Simulation summary

rev-vdW-DF2 run on tetragonal LaC2 finished: heat of formation = -0.2 eV/atom; vs measured: formation enthalpy = -17 kcal/mol (298 K)
DFT-PBEsol run on SrRhGa2Al4 (P4/mmm, tetragonal) finished: bulk modulus K = 84 GPa
DFT-HSE06 run on ordered Na1.5Li1.5As (P21/m, monoclinic) finished: calculated minimum direct energy gap = 1.33 eV
r2SCAN+rVV10 run on Cd2In3Mo2S4 (P-3m1, trigonal) finished: heat of formation = -0.5 eV/atom
DFT-r2SCAN run on AuGeP (R3m, rhombohedral) finished: rigidity modulus = 37 GPa, Young's modulus E = 96 GPa
DFT-r2SCAN run on Zr5Bi3S (P63/mcm) finished: spin polarization of the current (negative for minority spin) = 0.00 %, smallest principal value of the plasma frequency tensor = 2.26 eV, maximum plasma frequency over all directions = 3.53 eV, bulk resistivity times mean free path, ρ0λ = 26.2 10⁻¹⁶ Ω m², resistivity times electron mean free path along the axis where the product is smallest = 16.3 10⁻¹⁶ Ω m², ρ0λ along the worst transport axis = 37.6 10⁻¹⁶ Ω m²
r2SCAN, without spin-orbit coupling run on LiZnInAsP (Pmm2, orthorhombic) finished: CBM effective mass = 0.09 m_e
DFT-r2SCAN run on TlAgS (Pnma) finished: rigidity modulus = 11 GPa, Young's modulus E = 29 GPa
DFT-r2SCAN run on MnTi2O4 (Pnnm, orthorhombic) finished: V/N = 11 Å³ per atom
HSE06 with spin-orbit coupling where it matters, averaged at 300 K run on chalcopyrite ZnSnP2 (I-42d) finished: HSE06 mean hole effective mass mh* = 0.49 m_e
B3LYP run on KAlTi7O16 (Pm) finished: heat of formation = -3.3 eV/atom
RPBE run on Zn8Si18O41(BO3)2 (C2, monoclinic), compare: mixture finished: V0 (RPBE) = 15.13 Å³ per atom, ΔEf (RPBE) = -2.323 eV/atom
DFT-r2SCAN run on LiCuSb (P4/nmm) finished: magnetic moment per atom = 0.0 μB per atom
DFT-r2SCAN run on Ba6SrYb2Al6O18 (R-3m, rhombohedral) finished: calculated minimum direct energy gap = 0.22 eV
Meep, on r2SCAN run on ordered Hf0.5Zr0.5N (R-3m, rhombohedral) finished: extinction ratio of the wire grid at 193 nm = 36.1 dB, WGP transmittance at 193 nm = 24 %
DFT-HSE06 run on ZnBi2 (P41212) (remark: without spin-orbit coupling) finished: calculated band gap = 0.5 eV